Calculated properties

- hydrogen-terminated germanium (111) with one Ge-H bond per top-layer atom, etch step (*Ge)GeH2F → *GeH + GeHF(g) (GeHF leaving), simulation cell of 1.25 nm²: HSE06-D3(BJ)//r2SCAN+rVV10 (remark: its k-points omit Γ, so the gap may be too wide) computed thin-slab energy gap before the reaction step, taking surface states into account 1.82 eV, HOMO level of the slab before the etch step (E_vac = 0) -5.00 eV, lowest unoccupied level of the slab relative to the vacuum level before reaction -3.18 eV, computed gap between the highest occupied and lowest unoccupied levels of the thin slab at the TS, including surface states 1.73 eV, computed gap between the highest occupied and lowest unoccupied levels of the thin slab, surface states included, after the step and loss of any gaseous product 1.82 eV, E_HOMO − E_vac of the slab (after the step, any gaseous product desorbed) -4.87 eV
- α-cristobalite SiO2(101) at a single-silanol coverage of 4.9 groups/nm², etch step (*O)3Si(CH3) + HF(g) + H2O(g) → (*O)3SiF + CH4(g) + H2O(g) (HF replacing CH3, with H2O as the proton's relay), simulation cell of 1.63 nm²: r2SCAN+rVV10 computed thin-slab energy gap before the reaction step, taking surface states into account 6.63 eV